{"formula": "Tl9GaTi3O12", "sg": "P1", "xc": "r2SCAN meta-GGA", "magnetic moment per atom [μB per atom]": 0.00}
{"formula": "Ag6AuSc5Se12O48", "sg": "C2/m", "xc": "HSEsol", "magnetic moment per atom [μB per atom]": 0.00}
{"formula": "Al4Si3O12", "sg": "P-1", "xc": "r2SCAN meta-GGA", "magnetic moment per atom [μB per atom]": 0.00}
{"formula": "CaNiAs2 (calcium nickel arsenide)", "sg": "Cmcm", "xc": "r2SCAN meta-GGA", "magnetic moment per atom [μB per atom]": 0.00}
{"formula": "Zn3K4H2F8", "sg": "I4/mmm", "xc": "r2SCAN meta-GGA", "magnetic moment per atom [μB per atom]": 0.00}
{"formula": "NaRbTeO3", "sg": "P21/c", "xc": "r²SCAN+rVV10", "magnetic moment per atom [μB per atom]": 0.00}
{"formula": "SiN", "sg": "P63/mmc", "xc": "r2SCAN meta-GGA", "magnetic moment per atom [μB per atom]": 0.00}
{"formula": "Ti4V20W11Ag5", "sg": "P4/mmm", "xc": "DFT (PBEsol)", "magnetic moment per atom [μB per atom]": 0.00}
{"formula": "Ti7MoN8 (titanium molybdenum nitride)", "sg": "P63/mmc", "xc": "r2SCAN meta-GGA", "magnetic moment per atom [μB per atom]": 0.00}
{"formula": "YMn2Si2", "sg": "I4/mmm", "xc": "r2SCAN meta-GGA", "magnetic moment per atom [μB per atom]": 0.00}
{"formula": "Hf11N12 (hafnium nitride)", "sg": "P-3m1", "xc": "r2SCAN meta-GGA", "magnetic moment per atom [μB per atom]": 0.00}
{"formula": "β′-RuNb", "xc": "r2SCAN meta-GGA", "magnetic moment per atom [μB per atom]": 0.00}
{"formula": "SrAl2ThO6 (strontium aluminum thorium oxide)", "sg": "R32", "xc": "r2SCAN meta-GGA", "magnetic moment per atom [μB per atom]": 0.00}
{"formula": "Y7Ga16Pb intermetallic", "sg": "P6/mmm", "xc": "r2SCAN meta-GGA", "magnetic moment per atom [μB per atom]": 0.00}
{"formula": "Tl12Ti5O16 (thallium titanium oxide)", "sg": "I-43m", "xc": "r2SCAN meta-GGA", "magnetic moment per atom [μB per atom]": 0.00}
{"formula": "Ga7RhTi8O28 (gallium rhodium titanium oxide)", "sg": "P1", "xc": "r2SCAN meta-GGA", "magnetic moment per atom [μB per atom]": 0.00}
{"formula": "Al2CdSeS3", "sg": "Pnma", "xc": "HSE06+D3", "magnetic moment per atom [μB per atom]": 0.00}
{"formula": "GaTi36O18 (gallium titanium oxide)", "sg": "P-3m1", "xc": "r2SCAN meta-GGA", "magnetic moment per atom [μB per atom]": 0.00}
{"formula": "Mg2FeTi3N6", "sg": "Imma", "xc": "r2SCAN meta-GGA", "magnetic moment per atom [μB per atom]": 0.00}
{"formula": "Hf5In12Sc13CsSe36", "sg": "P-1", "xc": "r²SCAN+rVV10", "magnetic moment per atom [μB per atom]": 0.00}
{"formula": "Cu23PbGeAs7S32", "sg": "Cm", "xc": "r2SCAN meta-GGA", "magnetic moment per atom [μB per atom]": 0.00}
{"formula": "TiCo6Al", "sg": "Fm-3m", "xc": "r2SCAN meta-GGA", "magnetic moment per atom [μB per atom]": 0.91}
{"formula": "Li4RhH4F", "sg": "I4/m", "xc": "r2SCAN meta-GGA", "magnetic moment per atom [μB per atom]": 0.00}
{"formula": "TiVO4 (titanium vanadium oxide)", "sg": "P21/m", "xc": "r²SCAN+rVV10", "remark": "the magnetic order is undecided", "magnetic moment per atom [μB per atom]": 0.17}
{"formula": "Ni3Si2 (nickel silicide)", "sg": "R-3m", "xc": "r2SCAN meta-GGA", "magnetic moment per atom [μB per atom]": 0.00}
{"formula": "Sb8Te", "sg": "P-3m1", "xc": "r²SCAN+D4", "magnetic moment per atom [μB per atom]": 0.00}
{"formula": "Tl2CuVSe4 (thallium copper vanadium selenide)", "sg": "P2/c", "xc": "r²SCAN+rVV10", "magnetic moment per atom [μB per atom]": 0.00}
{"formula": "NaLuCl4 (sodium lutetium chloride)", "sg": "Pbcn", "xc": "r2SCAN meta-GGA", "magnetic moment per atom [μB per atom]": 0.00}
{"formula": "Ru3Nb5O16 (ruthenium niobium oxide)", "sg": "P-421m", "xc": "r2SCAN meta-GGA", "remark": "the magnetic order is undecided", "magnetic moment per atom [μB per atom]": 0.04}
{"formula": "Na2HfTe3 (sodium hafnium telluride)", "sg": "C2/m", "xc": "r²SCAN+rVV10", "magnetic moment per atom [μB per atom]": 0.00}
{"formula": "Hf4Hg3PbN2 (hafnium mercury lead nitride)", "sg": "P-3m1", "xc": "r2SCAN meta-GGA", "magnetic moment per atom [μB per atom]": 0.00}
{"formula": "Mn8BeCa7Te8O48", "sg": "P1", "xc": "r²SCAN+U", "remark": "the magnetic order is undecided", "magnetic moment per atom [μB per atom]": 0.17}